Calculated properties

## Si(100)-(2×1) with one Si–OH and one Si–H on every dimer (same-side OH ordering along the row), reaction O-H* + MgCp2 → O-Mg(C5H5)* + CpH (first ligand exchange), A_cell = 1.18 nm²
HSE06-D3(BJ)//r2SCAN+rVV10 results
remark: its k-points omit Γ, so the gap may be too wide
vacuum-referenced LUMO level of the slab after the step and desorption of any gaseous product: -3.51 eV